{"compound": "lithium thallium iridium oxide Li2Tl2IrO6", "space_group": "C2/m", "method": "r²SCAN", "partial DOS of Tl 6s states at EF per eV and Tl atom": 0.017, "partial DOS of Tl 6p states at EF per eV and Tl atom": 0.057, "partial DOS of Ir 5d states at EF per eV and Ir atom": 1.52, "partial DOS of O 2p states at EF per eV and O atom": 0.15}